DFT results

We ran r²SCAN+rVV10 on a single cobalt adatom on Cu(111) whose surface layer is a quarter Si (remark: this method missed its lab check on metal adatoms; the added element's arrangement is assumed) and found that its adsorption energy relative to the free atom (negative = bound) is -3.148 eV.
When the gas-phase reaction Si(CH₃)₄ + HCOOH → Si(CH₃)₃(OCHO) + CH₄ is calculated with ωB97M-V//ωB97X-D3(BJ), the ΔrH(298 K) is -109.7 kJ mol⁻¹, the ΔG_rxn (100 °C, 1 bar) is -106.5 kJ mol⁻¹, the ΔG_rxn (200 °C, 1 bar) is -105.2 kJ mol⁻¹, the ΔG_rxn (300 °C, 1 bar) is -103.8 kJ mol⁻¹ and the ΔG_rxn (400 °C, 1 bar) is -102.3 kJ mol⁻¹.
We ran scalar-relativistic ωB97M-V on a pair of neutral Al and Ar atoms in vacuum (lowest electronic state found, head-on collision, by centre-of-mass energy) (remark: not checked against measurements) and found that its distance of closest approach at 1000 eV is 0.4201 Å and its distance of closest approach at 3000 eV is 0.2546 Å.
We ran HISS on Nᵢ in β-gallium oxide [C2/m, #12] (net spin 1 μB at charge 0 and 0 μB at charge -1, in a metastable form at charge -1) (remark: the host also self-traps holes; such values missed their lab check) and found that its emission linewidth at 0 K for hole capture by the -1 charge state is 0.56 eV.